DFT results

We ran DFT (PBEsol) on BaMgPCl (P4/nmm) and found that its ΔH_f is -1.30 eV per atom.

We ran r2SCAN meta-GGA on VNbO₄ (I4₁md) (ferromagnetic order) (remark: doubtful: it includes the strain energy of another functional's geometry) and found that its ΔH_f is -2.74 eV per atom.

When Zn₃S₂Se (P3m1) (P3m1 ordering, 33% unlike pairs) is calculated with r2SCAN meta-GGA, the ΔH_f is -0.92 eV per atom.

We ran DFT (PBEsol) on Zr10Al7 (P-31m) and found that its ΔH_f is -0.36 eV per atom.

When VPtS₄ (P2/m) is calculated with RPBE (remark: doubtful: it includes the strain energy of another functional's geometry), the ΔH_f is -0.36 eV per atom.

When InGaNSb (Pmm2) is calculated with MACE-MPA-0 (machine-learned potential) (remark: doubtful: it relaxed to a cell whose proportions differ from the given one's by over 8%), the ΔH_f is 0.03 eV per atom.

We ran DFT (PBE) on B2PSb (P3m1) and found that its ΔH_f is 0.15 eV per atom.

When CoPt3Ni2Si3 (P3m1) is calculated with DFT-LDA (remark: doubtful: it includes the strain energy of another functional's geometry), the ΔH_f is -0.35 eV per atom.